DFT results

one O2 molecule on free-standing graphene with a six-atom hole (one ring) whose 6 rim atoms are replaced by O, in its physisorption well on the way in; r2SCAN+rVV10; COM distance from the sheet midplane: 3.05 Å; in-plane distance from the molecule's centre of mass to the defect centre: 5.06 Å; acute angle between the molecule's axis and the sheet's normal: 83 degrees; molecular Bader charge: -0.04 e; shortest contact distance d_min from O in the molecule to C in the sheet: 3.17 Å; O-O bond length in the molecule: 1.227 Å
single CO₂ molecule on suspended single-layer h-BN containing a one-ring, six-atom vacancy with 6 singly H-terminated edge atoms, in the van der Waals well; r2SCAN+rVV10 (remark: the molecule can also react with the sheet); COM distance from the sheet midplane: 2.59 Å; in-plane distance from the molecule's centre of mass to the defect centre: 1.22 Å; acute angle between the molecule's axis and the sheet's normal: 72 degrees; molecular Bader charge: -0.02 e; shortest contact distance d_min from O in the molecule to B in the sheet: 3.22 Å; shortest contact distance d_min from C in the molecule to H in the sheet: 2.83 Å